Compound; Symmetry; Case; Theory; Result
Ta2S5; C2/m; -; RPBE; min. optical phonon freq. at Γ (imag. as negative) -96.42 cm^-1
elpasolite cesium lithium yttrium chloride; -; 1.5 GPa; LDA; "min. optical phonon freq. at Γ (imag. as negative) 51.98 cm^-1; relative permittivity εr (electronic contribution, averaged over directions) 3.351"